{"formula": "Ga2SeS", "sg": "P3m1", "xc": "PBE+D3(BJ)", "a-axis lattice constant [Å]": 3.682, "lattice parameter c [Å]": 31.20, "ρ_calc [g/cm3]": 4.542, "mean nearest-neighbour distance [Å]": 2.407}
{"formula": "NaInI2O6", "sg": "Pc", "case": "(001) plane strained biaxially by +1.5%", "xc": "DFT-PBEsol", "a-axis lattice constant [Å]": 6.051, "b lattice parameter [Å]": 11.41, "lattice parameter c [Å]": 8.747, "ρ_calc [g/cm3]": 3.711, "mean nearest-neighbour distance [Å]": 1.926, "minimum distance from In to its nearest neighbors [Å]": 1.942}
{"formula": "rutile WO2", "sg": "P42/mnm", "case": "at 2.5 GPa", "xc": "DFT-PBEsol", "a-axis lattice constant [Å]": 4.955, "lattice parameter c [Å]": 2.668, "ρ_calc [g/cm3]": 10.94, "mean nearest-neighbour distance [Å]": 1.962, "average of the 6 shortest interatomic distances from the W site [Å]": 2.013, "lab value": "WO2 (P21/c) at ambient pressure: density 10.8 g/cm³"}
{"formula": "CeB3C3", "sg": "R3m", "xc": "DFT-PBEsol", "a-axis lattice constant [Å]": 6.022, "lattice parameter c [Å]": 6.292, "ρ_calc [g/cm3]": 5.258, "mean nearest-neighbour distance [Å]": 1.667, "minimum distance from B to its nearest neighbors [Å]": 1.525, "longest B bond length in the first coordination shell [Å]": 1.597}